DFT results

- Ti3V3N in Fd-3m: DFT-r2SCAN ΔE<sub>f</sub> -0.55 eV atom⁻¹